DFT results

LDA run on CdK₂Cl₄ (space group C2/m, No. 12) (remark: doubtful: it includes the strain energy of another functional's geometry) finished: enthalpy of formation = -1.7 eV/atom
MACE-MPA-0 (machine-learned potential) run on ZnAg₃Cu₃Ni (space group Amm2, No. 38) finished: enthalpy of formation = 0.1 eV/atom
r2SCAN+rVV10 run on ordered ZrIn₀.₅Al₀.₅ (space group P4/mmm, No. 123) finished: enthalpy of formation = -0.5 eV/atom
PBEsol run on Ta3W2Mo (space group P3m1) finished: enthalpy of formation = -0.1 eV/atom